Formula  Symmetry  Theory  Result
SrZnBiF  P4/nmm  HSE  volume 23.1 Å³/atom
CFeGaLa2  P4/mmm  HISS  computed band gap 0.00 eV